## rhombohedral SrCa2Zn2Si2 [#166], neutral native calcium interstitial (Ca_i), cell size N_atoms = 28
HSE06 hybrid DFT results
density of states within about 0.4 eV of the Fermi level: 0.324 states/eV per atom

## monoclinic CaZrTi2O7 [#5], neutral oxygen-site vacancy (V_O) (site 4 of 4), 33-atom host supercell, chemical potentials taken from the elemental phases
DFT (PBEsol) results
defect formation energy: 5.96 eV